DFT results

pyrochlore yttrium pyrogermanate (space group Fd-3m, cubic) by r2SCAN with independent particles and HSE06's gap, at long wavelengths => zero-frequency birefringence at the independent-particle level 0.000, static refractive index in the independent-particle approximation 1.95; vs expt.: Y2Ge2O7 (P41212): refractive index = 1.84